Simulation summary

formula; symmetry; method; K/μ; compressional wave velocity [km/s]; transverse sound velocity [km/s]; average sound velocity [km/s]; TD [K]; κ_min [W m-1 K-1]
HgVF6; R-3; r²SCAN; 2.14; 2.61; 1.40; 1.57; 194; 0.52